{"formula": "Ta(110) on TaN-ended Ta2N(11−21) (ε-Fe2N structure)", "xc": "r²SCAN+rVV10", "interfacial work of separation [J m-2]": 4.53, "adhesion energy W_ad (capped at twice the metal's surface energy) [J m-2]": 4.53, "contact angle θ [deg]": 54.2, "interfacial distance [Å]": 2.27}
{"formula": "Fm-3m ZrN(100)/Immm V₃B₄(001) stack, lattice match 3", "xc": "r²SCAN+rVV10", "interfacial work of separation [J m-2]": 2.60, "minimum distance across the interface d_min [Å]": 2.16, "contact potential [eV]": -2.00}
{"formula": "Fm-3m Al(111)/Fm-3m CoSi₂(111) stack", "xc": "r²SCAN+rVV10", "interfacial work of separation [J m-2]": 2.20, "minimum distance across the interface d_min [Å]": 2.45, "contact potential [eV]": -1.07}
{"formula": "Fm-3m LiCl(100)/R-3c InF₃(10-14) stack", "xc": "r²SCAN+rVV10", "interfacial work of separation [J m-2]": 0.669, "minimum distance across the interface d_min [Å]": 1.79, "interface dipole potential step ΔV [eV]": -1.67}
{"formula": "Pnma YScO3(100) on P-43m Cu3NbS4(110)", "xc": "r²SCAN+rVV10", "interfacial work of separation [J m-2]": 0.936, "minimum distance across the interface d_min [Å]": 1.88, "interface dipole potential step ΔV [eV]": -1.87}
{"formula": "P4/mmm TiAlN₂(001) [rock salt (100)]/P4/mmm BaNb₇O₉(001) stack", "xc": "r²SCAN+rVV10", "interfacial work of separation [J m-2]": 3.07, "minimum distance across the interface d_min [Å]": 2.05, "contact potential [eV]": -1.33}
{"formula": "F-43m ZnTe(110)/R-3m RbTmO₂(10-14) stack", "xc": "r²SCAN+rVV10", "interfacial work of separation [J m-2]": 0.457, "minimum distance across the interface d_min [Å]": 1.90, "interface dipole potential step ΔV [eV]": 1.87}
{"formula": "Fd-3m MgCu₂(100)/P4₂/mnm SnO₂(100) stack", "xc": "r²SCAN+rVV10", "remark": "this method failed a lab check: work of separation", "interfacial work of separation [J m-2]": 2.48}
{"formula": "Fm-3m Li₂O(111)/P6₃mc GaN(0001)B stack, lattice match 2", "xc": "r²SCAN+rVV10", "interfacial work of separation [J m-2]": 1.86, "minimum distance across the interface d_min [Å]": 1.81, "interface dipole potential step ΔV [eV]": -1.22}
{"formula": "Fm-3m NaCl(100)/F-43m AgI(110) stack", "xc": "r²SCAN+rVV10", "interfacial work of separation [J m-2]": 0.135, "minimum distance across the interface d_min [Å]": 3.31, "interface dipole potential step ΔV [eV]": 0.252}
{"formula": "I-4 Cu₂ZnGeTe₄(001)/Imma Zn₂SnO₄(001) [spinel (100)] stack", "xc": "r²SCAN+rVV10", "interfacial work of separation [J m-2]": 1.19, "minimum distance across the interface d_min [Å]": 1.78, "interface dipole potential step ΔV [eV]": 1.20}
{"formula": "Fm-3m Co2MnGe(110) on Fm-3m Co2FeAl(110)", "xc": "r²SCAN+rVV10", "interfacial work of separation [J m-2]": 5.21, "minimum distance across the interface d_min [Å]": 2.44, "contact potential [eV]": -0.154}
{"formula": "Pm-3m SrHg(100)/Fm-3m NaCl(100) stack", "xc": "r²SCAN+rVV10", "remark": "this method failed a lab check: work of separation", "interfacial work of separation [J m-2]": 0.444}
{"formula": "Pnma SrRuO3(100) on F-43m BP(110)", "xc": "r²SCAN+rVV10", "remark": "this method failed a lab check: work of separation", "interfacial work of separation [J m-2]": 2.61}
{"formula": "P6₃mc GaN(11-20)/P2₁/m HfSe₃(001) stack", "xc": "r²SCAN+rVV10", "interfacial work of separation [J m-2]": 0.370, "minimum distance across the interface d_min [Å]": 2.98, "interface dipole potential step ΔV [eV]": 0.502}
{"formula": "Fm-3m TiN(100)/Cmcm TiSi₂(010) stack, lattice match 2", "xc": "r²SCAN+rVV10", "interfacial work of separation [J m-2]": 1.87, "minimum distance across the interface d_min [Å]": 1.99, "contact potential [eV]": -1.03}
{"formula": "Ag(001)/La-ended X1 oxyorthosilicate-type La₂SiO₅(010) interface", "xc": "r²SCAN+rVV10", "remark": "this method failed a lab check: a work of adhesion's change between two substrates", "interfacial work of separation [J m-2]": 0.650, "adhesion energy W_ad (capped at twice the metal's surface energy) [J m-2]": 0.651, "contact angle θ [deg]": 120}
{"formula": "R-3c Cr2O3(01-12) on Cmc21 Zn2PN3(100)", "xc": "r²SCAN+rVV10", "interfacial work of separation [J m-2]": 2.75, "minimum distance across the interface d_min [Å]": 1.96, "interface dipole potential step ΔV [eV]": 0.558}
{"formula": "Fm-3m Mg₂Si(111)/Fm-3m Be₂C(111) stack", "xc": "r²SCAN+rVV10", "interfacial work of separation [J m-2]": 0.616, "minimum distance across the interface d_min [Å]": 2.52, "interface dipole potential step ΔV [eV]": -0.0249}
{"formula": "Fd-3m La₂Zr₂O₇(110)/Pnma YAlO₃(001) stack", "xc": "r²SCAN+rVV10", "interfacial work of separation [J m-2]": 1.18, "minimum distance across the interface d_min [Å]": 1.90, "interface dipole potential step ΔV [eV]": -0.225}
{"formula": "P4₂/nmc ZrO₂(001)/C2/c SrSiO₃(100) stack, lattice match 2", "xc": "r²SCAN+rVV10", "interfacial work of separation [J m-2]": 0.981, "minimum distance across the interface d_min [Å]": 2.17, "interface dipole potential step ΔV [eV]": 2.65}
{"formula": "Fm-3m Ag(110)/Pm-3m FeNi₃(110) stack, lattice match 2", "xc": "r²SCAN+rVV10", "interfacial work of separation [J m-2]": 2.54, "minimum distance across the interface d_min [Å]": 2.51, "contact potential [eV]": -0.177}
{"formula": "Fm-3m RbCl(100)/Fm-3m BaS(100) stack", "xc": "r²SCAN+rVV10", "interfacial work of separation [J m-2]": 0.562, "minimum distance across the interface d_min [Å]": 3.24, "interface dipole potential step ΔV [eV]": -0.563}
{"formula": "P6₃mc MoN(10-11)/Fddd TiSi₂(111) stack", "xc": "r²SCAN+rVV10", "interfacial work of separation [J m-2]": 2.76, "minimum distance across the interface d_min [Å]": 1.76, "contact potential [eV]": -0.701}
{"formula": "P4₂/mnm MoO₂(100)/I-42d AgAlTe₂(103) stack, lattice match 2", "xc": "r²SCAN+rVV10", "remark": "this method failed a lab check: work of separation", "interfacial work of separation [J m-2]": 1.18}
{"formula": "Co(0001)/X2 oxyorthosilicate-type Y₂SiO₅(001) interface", "xc": "r²SCAN+rVV10", "remark": "this method failed a lab check: a work of adhesion's change between two substrates", "interfacial work of separation [J m-2]": 1.05, "adhesion energy W_ad (capped at twice the metal's surface energy) [J m-2]": 1.05, "contact angle θ [deg]": 126}
{"formula": "Im-3m Ta(100)/Fm-3m NbN(100) stack", "xc": "r²SCAN+rVV10", "interfacial work of separation [J m-2]": 2.90, "minimum distance across the interface d_min [Å]": 2.20, "contact potential [eV]": 0.659}
{"formula": "P2/c ZnWO₄(110)/I-42d CuBS₂(101) stack", "xc": "r²SCAN+rVV10", "interfacial work of separation [J m-2]": 0.733, "minimum distance across the interface d_min [Å]": 1.42, "interface dipole potential step ΔV [eV]": -0.192}
{"formula": "Pm-3m KZnF3(110) on I4mm BaSrTi2O6(100) [perovskite (110)], fit 2", "xc": "r²SCAN+rVV10", "interfacial work of separation [J m-2]": 2.16, "minimum distance across the interface d_min [Å]": 1.97, "interface dipole potential step ΔV [eV]": 0.504}
{"formula": "Fm-3m Au(100)/I4/mmm ZrAl₃(001) stack", "xc": "r²SCAN+rVV10", "interfacial work of separation [J m-2]": 3.53, "minimum distance across the interface d_min [Å]": 2.65, "contact potential [eV]": 0.889}
{"formula": "P-3m1 TiTe2(0001) on Fm-3m BaTe(100)", "xc": "r²SCAN+rVV10", "remark": "this method failed a lab check: work of separation", "interfacial work of separation [J m-2]": 0.355}
{"formula": "Fm-3m HfN(100)/F-43m BN(100) stack", "xc": "r²SCAN+rVV10", "remark": "this method failed a lab check: work of separation", "interfacial work of separation [J m-2]": 3.12}